Calculated properties

[r2SCAN+rVV10] LuHgAsTe (P3m1): ρ = 8.64 g cm⁻³, energy relative to competing phases = 127 meV atom⁻¹, cohesive energy of the solid = 3.53 eV atom⁻¹
[r2SCAN] Ta5GeC4 (P-6m2): ρ = 13.88 g cm⁻³, energy relative to competing phases = 41 meV atom⁻¹, cohesive energy of the solid = 8.01 eV atom⁻¹, electronic DOS g(EF) = 0.32 per eV per atom